Q: What does PBE0-D3(BJ)//ωB97X-D3(BJ) give for the gas-phase ion-pair formation e⁻ + TiCp2Me → TiCpMe⁺ + Cp⁻ + e⁻ (remark: not checked against measurements)?
A: The reaction threshold energy from thermochemistry at 0 K is 8.30 eV.

Q: What does B2GP-PLYP-D3(BJ)//ωB97X-D3(BJ) give for gaseous Al(nPr)Cl (name: chloro(propyl)aluminium) (remark: not checked against measurements)?
A: The IP_vert is 7.51 eV, the EA (vertical) is 1.01 eV, the adiabatic electron affinity (AEA) is 1.44 eV and the E(neutral) − E(anion) at the anion's equilibrium geometry is 1.78 eV.

Q: What does r2SCAN with semicore states give for a Zn atom (bonded to 4 O at 1.94 to 2.16 Å) in a-Ga-Zn-O (cation ratio Ga:Zn = 1:2) (melt-quench model no. 1, without defects) (remark: such values missed their lab check; a learned potential made the glass)?
A: The C_Q(⁶⁷Zn) is -12.2 MHz.

Task: estimate the ωB97X-D3(BJ) result for gaseous ZrCl4(CO)⁻ (doublet, anion of: carbonyltetrachlorozirconium).
Answer: minimum center–ligand bond length r(Zr–Cl) 2.403 Å, maximum Zr–Cl distance (central atom to ligand) 2.436 Å, distance between Zr and C 2.254 Å, minimum bond angle θ(C–Zr–Cl) 79 deg, largest ∠C–Zr–Cl 157 deg and smallest angle between two Zr–Cl bonds at the same Zr atom 94 deg